formula & symmetry & case & method & remark & calculated energy band gap [eV] & experiment \\
\hline
wurtzite GaN & P63mc & - & LDA & - & 1.96 & band gap 3.39 eV (300 K) \\
Cr3Ge & Pm-3n & -2% biaxial strain in the (001) plane & r²SCAN & - & 0.00 & unstrained Cr3Ge (A15, Pm-3n): band gap 0 eV (a metal, no gap) \\
half-Heusler lithium zinc phosphide & - & +1% uniaxial strain along [001] & GW (G0W0 from PBE) & - & 1.73 & unstrained LiZnP (half-Heusler, F-43m): band gap 2.04 eV \\
Tl2LiInCl6 & P-3m1 & -1% uniaxial strain along [0001] & HSE06@PBE & - & 4.84 & - \\
CdSiCS & P3m1 & -1% uniaxial strain along [0001] & GW (G0W0 from PBEsol) & - & 1.60 & - \\
InScSe3 & P63/mmc & - & B3LYP & - & 1.35 & - \\
Sn4S2SeTe & Pm & - & GW (G0W0 from PBEsol) & - & 0.65 & - \\
HfZrS2Se2 & P-3m1 & -1% biaxial strain in the (0001) plane & LDA & - & 0.00 & - \\
lead bromide (PbBr2) & Pnma & +2% uniaxial strain along [100] & HSE06@PBE & - & 3.32 & - \\
HAlO2 & - & two-dimensional (2D) nanosheet, +1.2% uniaxial strain in its plane, at right angles to a shortest lattice vector & HSEsol & doubtful: the run may have ended in a false, metastable or unconverged electronic or spin state & 5.86 & - \\
silver niobate (AgNbO3) & Pm-3m & on the lattice of NaNbO3 & HSE & - & 2.64 & unstrained AgNbO3 (phase not stated): band gap 2.86 eV \\
Cs4BiTaF12 & P-3m1 & - & HSEsol & - & 4.38 & - \\
Si4C3Ge & P63mc & -3% uniaxial strain along [0001] & PW91 & - & 0.00 & - \\
hexagonal GST-147 & P-3m1 & +6.75% shear strain between [11-20] and [0001] & rev-vdW-DF2 & doubtful: the gap is so narrow that the bands may be crossed or inverted & 0.05 & GeSb4Te7 (amorphous): optical gap 0.5 eV (film, optical transmission) \\
Zr2TiS6 & P-3m1 & - & r²SCAN & - & 0.00 & - \\
ordered Bi2S1.5Te1.5 & - & two-dimensional (2D) nanosheet, +2.4% biaxial strain in its plane & HSE & - & 0.88 & - \\
W2NiCuAl4 & P4/mmm & +1.6% biaxial strain in the (001) plane & TPSS & - & 0.00 & - \\
Sr2ZrHfO6 & P4/mmm & - & HSE06@PBE & - & 5.30 & - \\
titanium dioxide (anatase) & - & - & HSE & - & 3.53 & band gap 3.2 eV (anatase, bulk value) \\
TaSe4 & P4/mcc & - & HSE & - & 0.00 & - \\
gamma-dicalcium silicate & Pnma & - & HSE06@PBE & - & 5.97 & - \\
rutile SnO2 & P42/mnm & - & r²SCAN & - & 1.77 & band gap 3.5 eV (approximate) \\
α-VSO5 & - & no spin & LDA & - & 0.00 & - \\
lithium metaplumbate (Li2PbO3) & Cmc21 & - & r²SCAN+D3(BJ) & - & 1.54 & - \\